r2SCAN gives an O vacancy with added 2 H near the interface of amorphous SiO2 on amorphous InGaZnO4 (2.2 Å into the amorphous InGaZnO4 from interface 2) (remark: one site in one model; shallow levels aren't counted; the passivant doesn't stay bonded at the defect; a nearby site is lower; a lower state of another sort isn't counted; includes a wider rearrangement of the stack) a charge state stable throughout the band gap of amorphous InGaZnO4 of 4 e.

HSE06 predicts that near-interface Sn_Ga in an a-Al2O3/a-InGaZnO4 stack (2.5 Å deep in a-InGaZnO4, measured from interface 2) (remark: one site in one model; shallow levels aren't counted) has a charge state stable throughout the band gap of amorphous InGaZnO4 of 1 e.